First-principles data

Compound, Space group, Functional, ΔH_f [eV atom⁻¹]
NiPd2IrGe2, "P-4m2, #115", r²SCAN, -0.40